Computed values

DFT (r2SCAN) predicts that Ti$_3$InO [Imma] has a mean Bader basin volume (Ti) of 12.8 Å³, a mean Bader basin volume (In) of 26.8 Å³ and a mean Bader basin volume (O) of 9.8 Å³. r²SCAN+rVV10 predicts that C12H20CuN10O6 [P-1] has a mean Bader basin volume (Cu) of 10.2 Å³, a mean Bader basin volume (C) of 8.7 Å³, a mean Bader basin volume (O) of 15.5 Å³, a mean Bader basin volume (N) of 11.4 Å³ and a mean Bader basin volume (H) of 5.0 Å³.